Calculated properties

Q: What does DLPNO-CCSD(T)/CBS//B3LYP-D4 plus ωB97M-V/SMD solvation with no outer waters and a literature proton hydration energy give for the aqueous half-reaction [GeCl2(OH)2(H2O)] + 2 e⁻ ⇌ [GeCl2(OH)2]²⁻ + H2O (remark: the same calculation in ωB97M-V/SMD missed its lab check; the method's mean absolute error on like measurements is 0.29 V)?
A: The standard reduction potential vs SHE is -0.39 V.

Q: What does ωB97M-V/SMD//B3LYP-D4 with 12 explicit outer waters give for the aqueous half-reaction [WO2F(OH)2(H2O)]⁻ + H⁺ + e⁻ ⇌ [WOF(OH)3]⁻ + H2O (remark: the method's mean absolute error on like measurements is 0.19 V)?
A: The standard reduction potential vs SHE is -0.55 V.